Q: What does PBEsol + SOC give for intermetallic CaScPt2 (P4/mmm)?
A: The phonon energy at 50% accumulation of the 77 K electrical resistivity is 7.4 meV.

Q: What does DFT-r2SCAN give for potassium zinc oxide (K2Zn3O4) (C2/c) (remark: without LO-TO splitting)?
A: The highest Γ-point phonon frequency is 641 cm^-1.

Q: What does DFT-r2SCAN give for K2Sb4O11 (C2/m)?
A: The root-mean-square displacement of K along one axis at 298 K is 0.236 Å, the root-mean-square displacement of Sb along one axis at 298 K is 0.068 Å and the root-mean-square displacement of O along one axis at 298 K is 0.093 Å.

Q: What does r2SCAN+rVV10 give for Cd2TeSe (R3m) (at 300 K)?
A: The a-axis lattice thermal conductivity is 3.4 W/mK, the lattice thermal conductivity κl in the b direction is 3.4 W/mK and the κ_lat (c axis) is 3.3 W/mK.

Q: What does DFT-r2SCAN give for WO2(SeO3) (Cc)?
A: The valence-band Fröhlich constant is 4.25, the binding energy E_pol of a hole polaron is 275 meV and the average longitudinal optical (LO) phonon energy is 62 meV.

Task: estimate the DFT-r2SCAN result for CdZnTeSe (Cc).
Answer: refractive index n for polarisation along θ = 38° from z, φ = 180° from x 2.658, n (E ∥ b) 2.684 and refractive index n for polarisation along θ = 52° from z, φ = 0° from x 2.693

Task: estimate the HSE06 + SOC result for p-type carriers in CaGeO3 (C2/c).
Answer: maximum power factor divided by relaxation time at 300 K 11 ×10¹⁰ W/(m K² s), maximum power factor divided by relaxation time at 600 K 17 ×10¹⁰ W/(m K² s) and maximum power factor divided by relaxation time at 900 K 18 ×10¹⁰ W/(m K² s)

Task: estimate the DFT-r2SCAN result for strontium iridium phosphide (SrIrP) (P2_13).
Answer: strontium phonon band centre 117 cm^-1, iridium phonon band centre 118 cm^-1 and phosphorus phonon band centre 324 cm^-1

Q: What does PBEsol + SOC give for sudburyite (PdSb) (P6_3/mmc)?
A: The a-axis resistivity at 300 K is 15 micro-ohm cm and the ρc(300 K) is 17 micro-ohm cm.

Task: estimate the r2SCAN+rVV10 result for AlOCl (Pmmn) (remark: without LO-TO splitting).
Answer: highest Γ-point phonon frequency 819 cm^-1

Q: What does r2SCAN + SOC give for p-type carriers in barium tantalum sulfide (BaTaS3) (P6_3/mmc) (remark: The undoped crystal's own electrons and holes change the coefficient by 10 μV/K or more up to 10²¹ per cm³ at 300 K, up to 10²¹ at 600 K and up to 10²¹ at 900 K, and the second set's often at heavier doping and lower temperature too. Those values, of which some even have their sign reversed, hang on the overlap, and on giving electrons and holes the same relaxation time. r2SCAN can close a real gap)?
A: The S at carrier concentration 1e+18 cm⁻³ and T = 900 K is 4 uV/K, the S at carrier concentration 1e+19 cm⁻³ and T = 900 K is 4 uV/K, the S at carrier concentration 1e+20 cm⁻³ and T = 900 K is 3 uV/K and the S at carrier concentration 1e+21 cm⁻³ and T = 900 K is -3 uV/K.

Q: What does DFT-r2SCAN give for intermetallic HoZn2 (Imma)?
A: The temperature coefficient of resistivity at 300 K is 0.35 % per K, the electrical resistivity at 77 K is 6.1 micro-ohm cm, the resistivity of a 8 nm nanowire along the most favorable of the three axes at 300 K is 34 micro-ohm cm, the current-weighted MFP at 300 K is 5.3 nm, the Drude lifetime τD at T = 300 K is 8.7 fs and the electronic part of the thermal conductivity at 300 K derived from the electrical resistivity via the W–F law is 24 W/mK.